Computed values

* YSb₂ in C2/m, no. 12: r2SCAN+rVV10 reflectivity for light of wavelength 450 nm 44 %, reflectivity for light of wavelength 550 nm 42 %, reflectivity for light of wavelength 633 nm 46 %, reflectivity for light of wavelength 650 nm 47 %
* Sc₃RhGaAl₂Sn₂ in Amm2, no. 38: r2SCAN reflectivity for light of wavelength 450 nm 50 %, reflectivity for light of wavelength 550 nm 47 %, reflectivity for light of wavelength 633 nm 51 %, reflectivity for light of wavelength 650 nm 52 %
* Sn6Te3Se2S in C2/m: r2SCAN+rVV10 reflectivity for light of wavelength 450 nm 68 %, reflectivity for light of wavelength 550 nm 68 %, reflectivity for light of wavelength 633 nm 70 %, reflectivity for light of wavelength 650 nm 69 %
* ZrPtAl5 in P4/mmm: r2SCAN reflectivity for light of wavelength 450 nm 46 %, reflectivity for light of wavelength 550 nm 48 %, reflectivity for light of wavelength 633 nm 54 %, reflectivity for light of wavelength 650 nm 54 %
* Hf₂CSb in R-3m, no. 166: r2SCAN reflectivity for light of wavelength 450 nm 42 %, reflectivity for light of wavelength 550 nm 52 %, reflectivity for light of wavelength 633 nm 51 %, reflectivity for light of wavelength 650 nm 51 %
* SrNiPd2In4 in R-3m: r2SCAN reflectivity for light of wavelength 450 nm 45 %, reflectivity for light of wavelength 550 nm 51 %, reflectivity for light of wavelength 633 nm 57 %, reflectivity for light of wavelength 650 nm 58 %
* BiU₃N₄ in P4/mmm, no. 123: r2SCAN reflectivity for light of wavelength 450 nm 41 %, reflectivity for light of wavelength 550 nm 42 %, reflectivity for light of wavelength 633 nm 43 %, reflectivity for light of wavelength 650 nm 43 %
* YZrPd₄Al₂ in P-6m2, no. 187: r2SCAN reflectivity for light of wavelength 450 nm 46 %, reflectivity for light of wavelength 550 nm 37 %, reflectivity for light of wavelength 633 nm 43 %, reflectivity for light of wavelength 650 nm 47 %
* Rh₅Sn₃ in Pbam, no. 55: r2SCAN reflectivity for light of wavelength 450 nm 53 %, reflectivity for light of wavelength 550 nm 59 %, reflectivity for light of wavelength 633 nm 62 %, reflectivity for light of wavelength 650 nm 63 %
* La₄AgAl₃ in P4/mmm, no. 123: r2SCAN reflectivity for light of wavelength 450 nm 64 %, reflectivity for light of wavelength 550 nm 58 %, reflectivity for light of wavelength 633 nm 64 %, reflectivity for light of wavelength 650 nm 64 %
* Y₃Ni₈Zn in R3m, no. 160: r2SCAN reflectivity for light of wavelength 450 nm 50 %, reflectivity for light of wavelength 550 nm 57 %, reflectivity for light of wavelength 633 nm 60 %, reflectivity for light of wavelength 650 nm 60 %
* CaY₂Ir₉ in R-3m, no. 166: r2SCAN reflectivity for light of wavelength 450 nm 59 %, reflectivity for light of wavelength 550 nm 63 %, reflectivity for light of wavelength 633 nm 67 %, reflectivity for light of wavelength 650 nm 67 %